Simulation summary

When an O atom (bonded to H, and to Ir of the surface) of intact adsorbed OH on Ir(111), with a quarter layer of O in fcc hollows (2×2) (coverage 0.98 per nm²) is calculated with PBEsol ΔSCF on r2SCAN+rVV10 geometries, the O 1s core-electron binding energy (CEBE) from E_F on a scale anchored to one measured line is 529.66 eV. We ran HSE06 ΔSCF on r2SCAN+rVV10 geometries on an O atom (bonded to H and C, and to Zr of the surface; donating an H bond to O) of intact adsorbed MeOH on hydroxylated m-ZrO2(-111) at a bridging OH coverage of 4.5 nm⁻² (adsorbed at a surface density of 0.75 × 10¹⁴ per cm²) (remark: its lab check passed, but had no case like this; a bond of the surface opens) and found that its E_B(O 1s) (adsorbate-free surface E_vac = 0, calibrated to one experimental line) is 537.34 eV and its O 1s binding energy shift relative to the substrate peak is 2.71 eV. When a surface O atom (bonded to H and Si, and to Zr of the adsorbate; 0.1 Å above the adsorbate-free surface's top heavy atom) beside the adsorbed product of the step O-H* + Zr(NMe2)4 → O-Zr(NMe2)3* + HNMe2 on SiO2(101) (α-cristobalite, single SiOH: 4.9 nm⁻²) (adsorbed at a surface density of 0.61 × 10¹⁴ per cm²) is calculated with HSE06 ΔSCF on r2SCAN+rVV10 geometries (remark: its lab check passed, but had no case like this; the product may have lower forms), the E_B(O 1s) (adsorbate-free surface E_vac = 0, calibrated to one experimental line) is 538.96 eV and the O 1s binding energy shift relative to the substrate peak is 1.01 eV. We ran r2SCAN ΔSCF on r2SCAN+rVV10 geometries on a surface O atom (bonded to H and Zn; accepting an H bond from O; 0.6 Å above the adsorbate-free surface's top heavy atom) beside intact adsorbed acetic acid on hydroxylated (0001) surface of wurtzite ZnO with 5.6 bridging OH groups per nm² (adsorbed at a surface density of 0.92 × 10¹⁴ per cm²) (remark: the slab has an unscreened polarization field; the slab's own field lowers the top's lines by roughly 0.2 eV against the substrate's; at best metastable, as a reacted form is lower; a bond of the surface opens) and found that its E_B(O 1s) (adsorbate-free surface E_vac = 0, calibrated to one experimental line) is 534.25 eV, its O 1s binding energy shift relative to the substrate peak is 0.97 eV and its initial-state O 1s chemical shift referenced to the substrate signal is -0.40 eV. We ran r2SCAN ΔSCF on r2SCAN+rVV10 geometries on a surface O atom (bonded to 2 Al, and to B of the adsorbate; 0.4 Å above the adsorbate-free surface's top heavy atom) beside intact adsorbed BCl3 on bare α-Al2O3(0001) (coverage 0.73 per nm²) (remark: its lab check passed, but had no case like this; at best metastable, as a reacted form is lower; a bond of the surface opens) and found that its E_B(O 1s) (adsorbate-free surface E_vac = 0, calibrated to one experimental line) is 537.53 eV, its O 1s binding energy shift relative to the substrate peak is 2.19 eV, its initial-state O 1s chemical shift referenced to the substrate signal is 1.89 eV and its core-hole screening contribution to the O 1s BE shift relative to the substrate signal is 0.30 eV. We ran PBEsol ΔSCF on r2SCAN+rVV10 geometries on a surface O atom (bonded to Hf, and to W of the adsorbate; 0.6 Å above the adsorbate-free surface's top heavy atom) beside reacted WF6 (split into F5W (on Hf and O) and F (on Hf)) on bare (-111) surface of monoclinic HfO2 (adsorbed at a surface density of 0.76 × 10¹⁴ per cm²) (remark: its lab check passed, but had no case like this; other products may be lower) and found that its E_B(O 1s) (adsorbate-free surface E_vac = 0, calibrated to one experimental line) is 536.09 eV and its O 1s binding energy shift relative to the substrate peak is 0.43 eV. We ran PBEsol ΔSCF on r2SCAN+rVV10 geometries on an O atom (in O3Ru; bonded to Ru, and to Si of the surface) of reacted RuO4 (split into O3Ru (on Ge and Si) and O (on Si)) on H-terminated Si0.5Ge0.5(100)-(2×1) (one H per dimer atom) (adsorbed at a surface density of 0.82 × 10¹⁴ per cm²) (remark: its lab check passed, but had no case like this; one random arrangement of the alloy; other products may be lower) and found that its E_B(O 1s) (adsorbate-free surface E_vac = 0, calibrated to one experimental line) is 535.26 eV. When an O atom (bonded to 3 W of the surface; one of 2 alike) of reacted O2 (split into 2 × O (on W)) on bare W(110) slab (adsorbed at a surface density of 0.88 × 10¹⁴ per cm²) is calculated with RPBE ΔSCF on r2SCAN+rVV10 geometries (remark: its lab check passed, but had no case like this; other products may be lower), the O 1s core-electron binding energy (CEBE) from E_F on a scale anchored to one measured line is 530.58 eV. We ran HSE06 ΔSCF on r2SCAN+rVV10 geometries on an O atom (in ClMoO2; bonded to Mo; one of 2 alike) of the adsorbed product of the step O-H* + MoO2Cl2 → O-MoO2Cl* + HCl on silicon (100) surface (2×1) whose dimers each carry one hydrogen atom and one OH group, with all the groups on the same side of the row (adsorbed at a surface density of 0.85 × 10¹⁴ per cm²) (remark: its lab check passed, but had no case like this; the product may have lower forms; less sure, as electrons probably drifted into a level that the hole pulls down) and found that its E_B(O 1s) (adsorbate-free surface E_vac = 0, calibrated to one experimental line) is 535.45 eV. We ran HSE06 ΔSCF on r2SCAN+rVV10 geometries on a surface O atom (bonded to H and 3 Mg; level with the surface's top heavy atom; one of 12 alike) of hydroxyl-covered MgO(111) bearing 13.1 bridge-bonded OH per nm² and found that its vacuum-referenced O 1s core-level binding energy calibrated against one experimental peak is 534.29 eV and its O 1s binding energy shift relative to the substrate peak is 2.20 eV. When an O atom (in ClMoO2; bonded to Mo) of the adsorbed product of the step N-H* + MoO2Cl2 → N-MoO2Cl* + HCl on GaN(10-10), with one NH2 on each top Ga and one H on each top N (coverage 1.01 per nm²) is calculated with r2SCAN ΔSCF on r2SCAN+rVV10 geometries (remark: its lab check passed, but had no case like this; the product may have lower forms; less sure, as electrons probably drifted into a level that the hole pulls down), the E_B(O 1s) (adsorbate-free surface E_vac = 0, calibrated to one experimental line) is 534.76 eV. We ran PBEsol ΔSCF on r2SCAN+rVV10 geometries on an O atom (bonded to C, and to Ru of the surface) of intact adsorbed acetone on Ru(0001), with a quarter layer of O in hcp hollows (2×2) (coverage 0.99 per nm²) and found that its O 1s core-electron binding energy (CEBE) from E_F on a scale anchored to one measured line is 532.00 eV. We ran HSE06 ΔSCF on r2SCAN+rVV10 geometries on a surface O atom (bonded to 2 Si; 2.8 Å below the surface's top heavy atom; one of 5 alike) of amorphous Si2N2O with 1.7 NH2, 3.4 OH and 3.4 NH per nm² (remark: its lab check passed, but had no case like this; one small patch, and a learned potential made the glass; the surface is metastable, as it has a lower form) and found that its vacuum-referenced O 1s core-level binding energy calibrated against one experimental peak is 536.62 eV and its O 1s binding energy shift relative to the substrate peak is 0.30 eV. When an O atom (bonded to C, and to Co of the surface; one of 3 alike) of intact adsorbed Mo(CO)6 on bare Co(0001) (coverage 1.19 per nm²) is calculated with RPBE ΔSCF on r2SCAN+rVV10 geometries (remark: its lab check passed, but had no case like this; at best metastable, as a reacted form is lower), the O 1s core-electron binding energy (CEBE) from E_F on a scale anchored to one measured line is 530.79 eV. When an O atom (bonded to C, and to 2 Mo of the surface; one of 2 alike) of intact adsorbed W(CO)6 on bare Mo(110) (coverage 0.89 per nm²) is calculated with r2SCAN ΔSCF on r2SCAN+rVV10 geometries (remark: its lab check passed, but had no case like this; partly dissociated, with a bond stretched by over 18%), the O 1s core-electron binding energy (CEBE) from E_F on a scale anchored to one measured line is 531.13 eV. When an O atom (bonded to Mo; accepting an H bond from N; one of 2 alike) of intact adsorbed MoO2Cl2 on AlN(0001) with its top Al layer fully capped by NH2 and NH3 in a 3:1 ratio (adsorbed at a surface density of 1.00 × 10¹⁴ per cm²) is calculated with PBEsol ΔSCF on r2SCAN+rVV10 geometries (remark: its lab check passed, but had no case like this; the slab has an unscreened polarization field; the slab's own field lowers the top's lines by roughly 0.55 eV against the substrate's; less sure, as electrons probably drifted into a level that the hole pulls down), the E_B(O 1s) (adsorbate-free surface E_vac = 0, calibrated to one experimental line) is 535.27 eV. We ran LAK ΔSCF on r2SCAN geometries on an O atom (bonded to 1 Al at 1.75 Å and 3 Ru at 2.07 to 2.23 Å; 1.5 Å outside the electrode's outer plane) in a stack of Ru(0001)/amorphous Al2O3/Ru(0001) stack (remark: atoms' shifts narrowly missed their lab check; one small model of the interface; the stack has a lower, rebuilt form; the oxide's binding energies are probably too high) and found that its BE(O 1s) from the Fermi level after calibration against a single measured line is 530.38 eV. When an O atom (bonded to 1 Si at 1.62 Å and 2 Pt at 2.13 to 2.14 Å; 1.5 Å outside the electrode's outer plane) in a stack of Pt(111)/amorphous SiO2/Pt(111) stack is calculated with r2SCAN ΔSCF (remark: atoms' shifts narrowly missed their lab check; one small model of the interface; the stack has a lower, rebuilt form; the oxide's binding energies are probably too high), the BE(O 1s) from the Fermi level after calibration against a single measured line is 530.24 eV. We ran HSE06 ΔSCF on r2SCAN+rVV10 geometries on an O atom (in O2; bonded to O, and to As of the surface) of reacted O3 (split into O2 (on As and Ga) and O (on Ga)) on pristine GaAs (110) facet (adsorbed at a surface density of 0.74 × 10¹⁴ per cm²) (remark: its lab check passed, but had no case like this; other products may be lower; less sure, as electrons probably drifted into a level that the hole pulls down) and found that its E_B(O 1s) (adsorbate-free surface E_vac = 0, calibrated to one experimental line) is 536.81 eV. We ran r2SCAN ΔSCF on an O atom (bonded to 4 Al at 1.77 to 2.22 Å; 5.4 Å into the amorphous Al2O3 from the electrode's outer plane) in a stack of amorphous Al2O3 sandwiched between W(110) electrodes with 6.2 additional O atoms/nm² (remark: atoms' shifts narrowly missed their lab check; one small model of the interface; the stack has a lower, rebuilt form; the oxide's binding energies are probably too high) and found that its BE(O 1s) from the Fermi level after calibration against a single measured line is 531.97 eV. When a surface O atom (bonded to 3 Ti, and to Al of the adsorbate; 0.1 Å above the adsorbate-free surface's top heavy atom) beside intact adsorbed AlMe2Cl on TiN(111), with a full layer of O in the places of the next N, and H on one O in three (coverage 1.08 per nm²) is calculated with RPBE ΔSCF on r2SCAN+rVV10 geometries (remark: its lab check passed, but had no case like this; an idealized termination), the O 1s core-electron binding energy (CEBE) from E_F on a scale anchored to one measured line is 530.86 eV. We ran PBEsol ΔSCF on r2SCAN+rVV10 geometries on an O atom (in ClMoO2; bonded to Mo, and to Pd of the surface) of the adsorbed product of the step MoO2Cl2 → MoO2Cl* + Cl* on bare Pd(111) slab (adsorbed at a surface density of 0.95 × 10¹⁴ per cm²) (remark: its lab check passed, but had no case like this; the product may have lower forms) and found that its O 1s core-electron binding energy (CEBE) from E_F on a scale anchored to one measured line is 529.89 eV. We ran r2SCAN ΔSCF on an O atom (bonded to 3 Hf at 2.00 to 2.14 Å; 3.1 Å into the monoclinic HfO2(001) from the electrode's outer plane) in a stack of (001)-oriented monoclinic HfO2 between two (111)-oriented TiN electrodes (remark: atoms' shifts narrowly missed their lab check; one small model of the interface; the oxide's binding energies are probably too high) and found that its BE(O 1s) from the Fermi level after calibration against a single measured line is 530.96 eV. We ran r2SCAN ΔSCF on r2SCAN+rVV10 geometries on a surface O atom (bonded to Si; accepting an H bond from N, accepting 2 H bonds from O; level with the adsorbate-free surface's top heavy atom) beside reacted Zr(NMe2)4 (turned into C8H26N4Zr (with H2 from the slab, on O)) on OH/4H-SiC(0001) (1 OH on every top-layer Si) (adsorbed at a surface density of 1.02 × 10¹⁴ per cm²) (remark: its lab check passed, but had no case like this; an idealized termination; other products may be lower) and found that its E_B(O 1s) (adsorbate-free surface E_vac = 0, calibrated to one experimental line) is 533.98 eV.